DFT results

orthorhombic tridymite (SiO₂) (C222₁); SevenNet-l3i5 (machine-learned potential); formation energy from the elements: -2.8 eV per atom [experimental value: SiO2 (cristobalite): formation enthalpy -909.5 kJ/mol (298 K)]